r2SCAN+rVV10 on rescaled PBEsol geometries predicts that atomic sulfur adsorbed on the (100) surface of copper (Cu) (Fm-3m) (S adsorbed at the step and coordinated to 2 Cu in the edge row and 2 Cu in the terrace, on unreconstructed stepped (9 -1 1) with 11.4 Å terraces and steps parallel to [011], one S every 7.6 Å along the step) (remark: not checked against measurements) has a relative energy ΔE with respect to the most favorable terrace site of 0.00 eV.